Simulation summary

Ta₃NaN₅ (Cmcm), n-type carriers by HSE06 + SOC => 300 K Seebeck coefficient when doped to 1e+21 carriers per cubic centimeter 8 μV K⁻¹